DFT results

Cl1 Cr2 F1 O2 (Pmm2) | r2SCAN+U+rVV10 | nearest neighbours (Cr–F): 1.96 Å | nearest neighbours (Cr–O): 1.98 Å | nearest neighbours (Cr–Cl): 2.31 Å
Li1 Te3 Y2 (Immm) | r2SCAN+rVV10 | nearest neighbours (Li–Te): 2.98 Å | nearest neighbours (Y–Te): 3.05 Å
SrCu3Sb2 (C2/m) | DFT-r2SCAN | nearest neighbours (Cu–Cu): 2.42 Å | nearest neighbours (Cu–Sb): 2.55 Å | nearest neighbours (Sr–Sb): 3.34 Å
Ni1 Rh2 Si2 Y1 (Imma) | DFT-r2SCAN | nearest neighbours (Ni–Si): 2.33 Å | nearest neighbours (Rh–Si): 2.42 Å | nearest neighbours (Y–Rh): 2.99 Å